Computed values

HSE06 ΔSCF on r²SCAN+rVV10 geometries gives a surface Hf atom (bonded to 6 O, and to F of the adsorbate; 1.3 Å below the adsorbate-free surface's top heavy atom; one of 2 alike) beside intact adsorbed BF3 on HfO2(-111) (monoclinic, clean surface) (coverage 0.76 per nm²) (remark: its lab check passed, but had no case like this; less sure for a transition metal in a compound) a Hf 4f7/2 binding energy shift relative to the substrate peak of 0.27 eV.